trigonal Hg3SeTe2 in P-3m1, under 1 GPa by CHGNet 0.3.0 (machine-learned potential) -> V/N 27 Å3/atom
rhombohedral ZrHfC2 in R-3m, -2% (0001) biaxial strain by DFT (PBE) -> V/N 12 Å3/atom